DFT results

## amorphous Ga-Zn oxide (Ga:Zn = 2:1), Ga atom (with a share of the trapped electrons; neighbours O at 1.87, 1.92 and 1.98 Å; nearest metal Ga at 2.56 Å; 1.45 Å from the defect) at an O vacancy (charge 0; the missing O was bonded to 2 Ga and 1 Zn; nearest metals Ga at 1.4 Å, Ga at 1.6 Å, Zn at 2.4 Å, Ga at 3.1 Å and Ga at 3.3 Å)
LAK on r2SCAN geometries results
remark: such values missed their lab check; a learned potential made the glass
⁷¹Ga quadrupole coupling C_Q (eQV_zz/h): -15.3 MHz
electric-field-gradient (EFG) asymmetry η: 0.46

## amorphous In-Ga oxide (In:Ga = 1:5), Ga atom (bonded to 5 O at 1.86 to 2.21 Å), defect-free, quenched sample 6
LAK on r2SCAN geometries results
remark: such values missed their lab check; a learned potential made the glass; the sign means little, as η is near 1
⁷¹Ga quadrupole coupling C_Q (eQV_zz/h): -20.5 MHz

## amorphous Ga2O3, Ga atom (bonded to 5 O; 3.36 Å from the defect) at interstitial H (charge -1; as H on metal; nearest metals Ga at 1.5 Å, Ga at 2.5 Å, Ga at 2.8 Å, Ga at 3.2 Å and Ga at 3.4 Å)
LAK on r2SCAN geometries results
remark: such values missed their lab check; a learned potential made the glass; usually not the lowest form at this charge
⁷¹Ga quadrupole coupling C_Q (eQV_zz/h): -28.6 MHz

## amorphous In-Ga-Zn oxide (In:Ga:Zn = 1:4:1), Ga atom (bonded to 4 O; 3.54 Å from the defect) at an O vacancy holding two H (charge 0; as two H on metals; the missing O was bonded to 2 Ga and 1 Zn; nearest metals Ga at 1.8 Å, Ga at 2.4 Å, Zn at 2.6 Å, Ga at 3.0 Å and Ga at 3.6 Å)
LAK on r2SCAN geometries results
remark: such values missed their lab check; a learned potential made the glass; includes a lasting rearrangement of the glass
⁷¹Ga quadrupole coupling C_Q (eQV_zz/h): 20.3 MHz

## amorphous Ga-Zn oxide (Ga:Zn = 5:1), Ga atom (bonded to 6 O at 1.88 to 2.29 Å), defect-free, quenched sample 7
r2SCAN with semicore states results
remark: such values missed their lab check; a learned potential made the glass
⁷¹Ga quadrupole coupling C_Q (eQV_zz/h): 29.6 MHz

## amorphous GaZnO_x (Ga/Zn = 1/1), Ga atom (bonded to 4 O; 3.97 Å from the defect) at interstitial H (charge -1; as a hydroxyl; nearest metals Ga at 2.5 Å, Zn at 2.6 Å, Zn at 2.7 Å, Ga at 2.7 Å and Ga at 3.6 Å)
r2SCAN meta-GGA results
remark: such values missed their lab check; a learned potential made the glass; metals trap two of the electrons; includes a lasting rearrangement of the glass
⁷¹Ga quadrupole coupling C_Q (eQV_zz/h): -8.5 MHz
electric-field-gradient (EFG) asymmetry η: 0.79